Simulation summary

GGA-PBEsol run on Ga3Al2N3Bi2 (R3m, no. 160) finished: formation energy = -0.2 eV per atom
rev-vdW-DF2 run on SnGeSSe (P21/m, no. 11) finished: lattice constant a = 4.288 Å, lattice constant b = 3.984 Å, lattice constant c = 11.29 Å, density = 5.209 g/cm³, mean distance to the nearest neighbour = 2.561 Å, β of the conventional cell = 91.17 °